According to DFT-PBEsol, the La4GeTe3(201) surface in Cmmm, #65 has a specific surface energy of 0.54 J m⁻². At the r2SCAN+rVV10 level, the (110) surface of β-MnS in F-43m shows a specific surface energy of 0.78 J m⁻². At the DFT-r2SCAN level, the (-121) surface of Li4TeO5 in P-1 shows a specific surface energy of 0.88 J m⁻². At the r2SCAN+rVV10 level, the (20-1) surface of Hg8In in C2/m shows a specific surface energy of 0.47 J m⁻². At the r2SCAN+rVV10 level, the Ga4CdP4S(11-20) surface in R3m, #160 shows a specific surface energy of 0.92 J m⁻². According to r2SCAN+rVV10, the (010) surface of LiHgI3 in Cmc21 has a specific surface energy of 0.10 J m⁻². According to DFT-r2SCAN, the G-phase Al16Co7Ti6(331) surface has a specific surface energy of 2.09 J m⁻². According to DFT-r2SCAN, the LaOS(311) surface in Cmce, #64 has a specific surface energy of 0.69 J m⁻².